Simulation summary

Within harmonic transition-state theory on RPBE//rev-vdW-DF2, the reaction H2O* → OH* + H* on Ir(111) precovered with 3.1 acac per nm² (1.61 nm² cell, acac: acetylacetonate) (remark: the layer rearranges into a lower form than its reference; the layer has a lower arrangement that the search missed; the barrier may be too high, as the path starts above the reactants' lowest state; counts from the reactant's rearranged layer; the top may be too high, as its layer is in a higher form than the reactant's; the search may have missed a lower arrangement of the layer) is found to have a log10 k_f(200 °C) in s⁻¹ of 3.5, a log10 k_f(300 °C) in s⁻¹ of 5.3 and a log10 k_f(400 °C) in s⁻¹ of 6.6.
Within harmonic transition-state theory on RPBE//rev-vdW-DF2, the reaction HfH(NH2)CpCl2* → HfH(NH2)Cl2* + (Cp)* on Hf/N-terminated HfN(100) is found to have a log10 k_f(200 °C) in s⁻¹ of 2.6, a log10 k_f(300 °C) in s⁻¹ of 4.4, a log10 k_f(400 °C) in s⁻¹ of 5.6 and a base-10 logarithm of the per-site reverse rate constant in s⁻¹ at 300 °C and unit coverages of 3.8.
Within harmonic transition-state theory on optB88-vdW//rev-vdW-DF2, hydrogen loss from adsorbed MoO(OH)Cl2 (MoO(OH)Cl2* → MoO2Cl2* + H*) on the Mo/Si-terminated (110) slab of tetragonal MoSi2 (remark: the same calculation in rev-vdW-DF2 missed its lab check on barriers) is found to have a log10 k_f(200 °C) in s⁻¹ of 5.5, a log10 k_f(300 °C) in s⁻¹ of 6.8, a log10 k_f(400 °C) in s⁻¹ of 7.7 and a base-10 logarithm of the per-site reverse rate constant in s⁻¹ at 300 °C and unit coverages of 5.0.
Within harmonic transition-state theory on RPBE//rev-vdW-DF2, acac ligand detachment from Ru(acac)3* to give Ru(acac)2* + acac* on Ru(0001) with O preadsorbed at 5.0 × 10¹⁴ atoms/cm² (1.59 nm² cell, acac: acetylacetonate) (remark: the barrier may be far too high, as the path may not begin at the reactant's lowest pose; DFT didn't follow the whole path; may be too fast, as any rise to the separated fragments isn't counted; the reactant is unbound in this method, so this means little) is found to have a log10 k_f(200 °C) in s⁻¹ of 2.6, a log10 k_f(300 °C) in s⁻¹ of 4.3 and a log10 k_f(400 °C) in s⁻¹ of 5.6.
the reaction AlH(CH3)2* → Al(CH3)2* + H* on Al-terminated θ-CuAl2(001) precovered with 9.6 Cl per nm² (1.46 nm² cell) was studied in harmonic transition-state theory on optB88-vdW//rev-vdW-DF2 (remark: the same calculation in rev-vdW-DF2 missed its lab check on clean surfaces' barriers; the surface itself rearranges; the layer rearranges into a higher form than its reference, and a lower one may exist; the layer has a lower arrangement that the search missed; may include a further rebuilding of the surface), where its log10 k_f(200 °C) in s⁻¹ equals 9.4, its log10 k_f(300 °C) in s⁻¹ equals 9.9 and its log10 k_f(400 °C) in s⁻¹ equals 10.2.
Within harmonic transition-state theory on optB88-vdW//rev-vdW-DF2, *N2O → *N2 + *O on N(CH3)2*-precovered Mo(110), 4.5 N(CH3)2* nm⁻² (supercell area of 1.12 nm²) (remark: the same calculation in rev-vdW-DF2 missed its lab check on clean surfaces' barriers; an adsorbed state may be short-lived; it may split as it lands; the barrier may be far too high, as the path may not begin at the reactant's lowest pose; the barrier may be far too high, as the top wasn't joined to the reactant; no saddle, as the path falls straight to the products) is found to have a log10 k_f(200 °C) in s⁻¹ of 9.7, a log10 k_f(300 °C) in s⁻¹ of 10.2 and a log10 k_f(400 °C) in s⁻¹ of 10.6.
Within harmonic transition-state theory on r²SCAN+rVV10//rev-vdW-DF2, dissociation of adsorbed SiCl4 into adsorbed SiCl3 and adsorbed Cl on Ni-terminated δ-Ni2Si(100), axes ordered b < a < c, at a SiCl precoverage of 3.8 nm⁻² (supercell area of 1.05 nm²) (remark: the same calculation in rev-vdW-DF2 missed its lab check on clean surfaces' barriers; the saddle is mainly another motion than the bond's breaking) is found to have a log10 k_f(200 °C) in s⁻¹ of 7.8, a log10 k_f(300 °C) in s⁻¹ of 8.5, a log10 k_f(400 °C) in s⁻¹ of 9.1 and a base-10 logarithm of the per-site reverse rate constant in s⁻¹ at 300 °C and unit coverages of -1.8.
Within harmonic transition-state theory on RPBE//rev-vdW-DF2, the reaction AlH3(N(CH3)3)* → AlH2(N(CH3)3)* + H* on Al-terminated Al3Ta(110) precovered with 3.6 N(CH3)2 per nm² (supercell area of 1.4 nm²) (remark: an adsorbed state may be short-lived; the layer rearranges into a higher form than its reference, and a lower one may exist; only an estimate, as no saddle converged; may be too fast, as any rise to the separated fragments isn't counted; the reactant is unbound in this method, so this means little) is found to have a log10 k_f(200 °C) in s⁻¹ of 4.0, a log10 k_f(300 °C) in s⁻¹ of 5.0 and a log10 k_f(400 °C) in s⁻¹ of 5.6.